{"compound": "Ni4PdCo2 (11-20) surface", "space_group": "No. 166", "system": "3.8 Å thin film", "method": "DFT-r2SCAN", "workfunction [eV]": 4.4}